C12H10N2O4SZn (space group C2/c) / r2SCAN+rVV10 shifted to the HSE06 gap / photon energy hν at the 1 per micron onset of direct absorption 3.16 eV / calculated absorption edge offset above E_g 0.00 eV / photon energy hν at the 10 per micron onset of direct absorption 3.16 eV / α_direct at λ = 589 nm 0.00 per μm / maximum theoretical PV efficiency for a 0.5-micrometer-thick absorber (direct absorption only) 3.1 %
CuSb2F8 (space group C2/m) / r2SCAN+rVV10 shifted to the HSE06 gap / photon energy hν at the 1 per micron onset of direct absorption 3.59 eV / calculated absorption edge offset above E_g 0.03 eV / photon energy hν at the 10 per micron onset of direct absorption 3.87 eV / α_direct at λ = 589 nm 0.00 per μm / maximum theoretical PV efficiency for a 0.5-micrometer-thick absorber (direct absorption only) 0.8 %
ZrSn2Cl8 (space group C2/m) / r2SCAN+rVV10 shifted to the HSE06 gap / photon energy hν at the 1 per micron onset of direct absorption 3.42 eV / calculated absorption edge offset above E_g 0.16 eV / photon energy hν at the 10 per micron onset of direct absorption 3.45 eV / α_direct at λ = 589 nm 0.00 per μm / maximum theoretical PV efficiency for a 0.5-micrometer-thick absorber (direct absorption only) 1.5 %
Sb(TeO3)Cl (space group Pnma) / r2SCAN+rVV10 shifted to the HSE06 gap / photon energy hν at the 1 per micron onset of direct absorption 4.65 eV / calculated absorption edge offset above E_g 0.17 eV / photon energy hν at the 10 per micron onset of direct absorption 4.94 eV / α_direct at λ = 589 nm 0.00 per μm / maximum theoretical PV efficiency for a 0.5-micrometer-thick absorber (direct absorption only) 0.0 %
monoclinic rubidium dihydrogen orthophosphate (space group P21/m) / r2SCAN shifted to the HSE06 gap / photon energy hν at the 1 per micron onset of direct absorption 8.52 eV / calculated absorption edge offset above E_g 1.45 eV / photon energy hν at the 10 per micron onset of direct absorption 9.16 eV / α_direct at λ = 589 nm 0.00 per μm / maximum theoretical PV efficiency for a 0.5-micrometer-thick absorber (direct absorption only) 0.0 %
NiMnCl4 (space group P2/m) / r2SCAN+U+rVV10 shifted to the HSE06 gap / photon energy hν at the 1 per micron onset of direct absorption 3.89 eV / calculated absorption edge offset above E_g 0.29 eV / photon energy hν at the 10 per micron onset of direct absorption 5.08 eV / α_direct at λ = 589 nm 0.00 per μm / maximum theoretical PV efficiency for a 0.5-micrometer-thick absorber (direct absorption only) 0.2 %
C8H8AgN3O3 (space group P-1) / r2SCAN+rVV10 shifted to the HSE06 gap / photon energy hν at the 1 per micron onset of direct absorption 3.91 eV / calculated absorption edge offset above E_g 0.10 eV / photon energy hν at the 10 per micron onset of direct absorption 4.03 eV / α_direct at λ = 589 nm 0.00 per μm / maximum theoretical PV efficiency for a 0.5-micrometer-thick absorber (direct absorption only) 0.1 %
K2TiW3O12 (space group R-3m) / r2SCAN shifted to the HSE06 gap / photon energy hν at the 1 per micron onset of direct absorption 4.12 eV / calculated absorption edge offset above E_g 0.22 eV / photon energy hν at the 10 per micron onset of direct absorption 4.59 eV / α_direct at λ = 589 nm 0.00 per μm / maximum theoretical PV efficiency for a 0.5-micrometer-thick absorber (direct absorption only) 0.0 %
K4Mn2O7 (space group C2/m) / r2SCAN+U shifted to the HSE06 gap / photon energy hν at the 1 per micron onset of direct absorption 3.12 eV / calculated absorption edge offset above E_g 0.05 eV / photon energy hν at the 10 per micron onset of direct absorption 4.02 eV / α_direct at λ = 589 nm 0.00 per μm / maximum theoretical PV efficiency for a 0.5-micrometer-thick absorber (direct absorption only) 2.1 %
KVO(SO4)2 (space group P212121) / r2SCAN shifted to the HSE06 gap / photon energy hν at the 1 per micron onset of direct absorption 3.23 eV / calculated absorption edge offset above E_g 0.01 eV / photon energy hν at the 10 per micron onset of direct absorption 3.66 eV / α_direct at λ = 589 nm 0.00 per μm / maximum theoretical PV efficiency for a 0.5-micrometer-thick absorber (direct absorption only) 2.6 %
K3AgO2 (space group Pnnm) / r2SCAN shifted to the HSE06 gap / photon energy hν at the 1 per micron onset of direct absorption 3.60 eV / calculated absorption edge offset above E_g 0.54 eV / photon energy hν at the 10 per micron onset of direct absorption 4.16 eV / α_direct at λ = 589 nm 0.00 per μm / maximum theoretical PV efficiency for a 0.5-micrometer-thick absorber (direct absorption only) 0.9 %
Cu2Mg2(PO4)2(OH)2·5H2O (space group C2/c) / r2SCAN+rVV10 shifted to the HSE06 gap / photon energy hν at the 1 per micron onset of direct absorption 4.36 eV / calculated absorption edge offset above E_g 0.00 eV / photon energy hν at the 10 per micron onset of direct absorption 4.58 eV / α_direct at λ = 589 nm 0.00 per μm / maximum theoretical PV efficiency for a 0.5-micrometer-thick absorber (direct absorption only) 0.0 %
CsTl2TmCl6 (space group R3) / r2SCAN+rVV10 shifted to the HSE06 gap (remark: 4f levels left out) / photon energy hν at the 1 per micron onset of direct absorption 5.40 eV / calculated absorption edge offset above E_g 0.17 eV / photon energy hν at the 10 per micron onset of direct absorption 5.41 eV / α_direct at λ = 589 nm 0.00 per μm / maximum theoretical PV efficiency for a 0.5-micrometer-thick absorber (direct absorption only) 0.0 %
ScUO4 (space group P21/c) / r2SCAN+U shifted to the HSE06 gap / photon energy hν at the 1 per micron onset of direct absorption 4.16 eV / calculated absorption edge offset above E_g 0.56 eV / photon energy hν at the 10 per micron onset of direct absorption 5.31 eV / α_direct at λ = 589 nm 0.00 per μm / maximum theoretical PV efficiency for a 0.5-micrometer-thick absorber (direct absorption only) 0.1 %
dimagnesium silicate (space group P-3m1) / r2SCAN shifted to the HSE06 gap / photon energy hν at the 1 per micron onset of direct absorption 7.12 eV / calculated absorption edge offset above E_g 0.45 eV / photon energy hν at the 10 per micron onset of direct absorption 7.76 eV / α_direct at λ = 589 nm 0.00 per μm / maximum theoretical PV efficiency for a 0.5-micrometer-thick absorber (direct absorption only) 0.0 %
fergusonite lutetium orthotantalate (space group C2/c) / r2SCAN shifted to the HSE06 gap / photon energy hν at the 1 per micron onset of direct absorption 6.00 eV / calculated absorption edge offset above E_g 0.25 eV / photon energy hν at the 10 per micron onset of direct absorption 6.22 eV / α_direct at λ = 589 nm 0.00 per μm / maximum theoretical PV efficiency for a 0.5-micrometer-thick absorber (direct absorption only) 0.0 %
Fr2Cu2HfSe4 (space group C222) / r2SCAN+rVV10 shifted to the HSE06 gap / photon energy hν at the 1 per micron onset of direct absorption 3.06 eV / calculated absorption edge offset above E_g 0.32 eV / photon energy hν at the 10 per micron onset of direct absorption 3.78 eV / α_direct at λ = 589 nm 0.00 per μm / maximum theoretical PV efficiency for a 0.5-micrometer-thick absorber (direct absorption only) 3.5 %
Mn2TiO6 (space group C2/m) / r2SCAN+U+rVV10 shifted to the HSE06 gap / photon energy hν at the 1 per micron onset of direct absorption 3.73 eV / calculated absorption edge offset above E_g 0.35 eV / photon energy hν at the 10 per micron onset of direct absorption 3.74 eV / α_direct at λ = 589 nm 0.00 per μm / maximum theoretical PV efficiency for a 0.5-micrometer-thick absorber (direct absorption only) 0.4 %
Na2VO(SO4)2 (space group P212121) / r2SCAN+U shifted to the HSE06 gap / photon energy hν at the 1 per micron onset of direct absorption 4.31 eV / calculated absorption edge offset above E_g 0.13 eV / photon energy hν at the 10 per micron onset of direct absorption 5.45 eV / α_direct at λ = 589 nm 0.00 per μm / maximum theoretical PV efficiency for a 0.5-micrometer-thick absorber (direct absorption only) 0.0 %
Na2BeGeS4 (space group I-4) / r2SCAN shifted to the HSE06 gap / photon energy hν at the 1 per micron onset of direct absorption 4.18 eV / calculated absorption edge offset above E_g 0.15 eV / photon energy hν at the 10 per micron onset of direct absorption 4.43 eV / α_direct at λ = 589 nm 0.00 per μm / maximum theoretical PV efficiency for a 0.5-micrometer-thick absorber (direct absorption only) 0.0 %
BiMgF5 (space group P21/c) / r2SCAN shifted to the HSE06 gap+SOC / photon energy hν at the 1 per micron onset of direct absorption 6.08 eV / calculated absorption edge offset above E_g 0.19 eV / photon energy hν at the 10 per micron onset of direct absorption 6.23 eV / α_direct at λ = 589 nm 0.00 per μm / maximum theoretical PV efficiency for a 0.5-micrometer-thick absorber (direct absorption only) 0.0 %
La4Cu3MoO12 (space group P21/m) / r2SCAN shifted to the HSE06 gap / photon energy hν at the 1 per micron onset of direct absorption 3.14 eV / calculated absorption edge offset above E_g 0.14 eV / photon energy hν at the 10 per micron onset of direct absorption 3.32 eV / α_direct at λ = 589 nm 0.00 per μm / maximum theoretical PV efficiency for a 0.5-micrometer-thick absorber (direct absorption only) 3.4 %
lead sulfocyanate (space group C2/c) / r2SCAN shifted to the HSE06 gap+SOC / photon energy hν at the 1 per micron onset of direct absorption 3.08 eV / calculated absorption edge offset above E_g 0.10 eV / photon energy hν at the 10 per micron onset of direct absorption 3.27 eV / α_direct at λ = 589 nm 0.00 per μm / maximum theoretical PV efficiency for a 0.5-micrometer-thick absorber (direct absorption only) 3.5 %
trirutile LiNiFeF6 (space group P42nm) / r2SCAN+U shifted to the HSE06 gap / photon energy hν at the 1 per micron onset of direct absorption 4.74 eV / calculated absorption edge offset above E_g 0.51 eV / photon energy hν at the 10 per micron onset of direct absorption 4.95 eV / α_direct at λ = 589 nm 0.00 per μm / maximum theoretical PV efficiency for a 0.5-micrometer-thick absorber (direct absorption only) 0.0 %